Task: estimate the r²SCAN result for Al(Mo)⁰ in Sr2MoAlO6 (Fm-3m) (simulation box of 40 atoms).
Answer: mean outward relaxation of the nearest neighbours around the defect 0.008 Å and greatest distance moved by any host atom 0.134 Å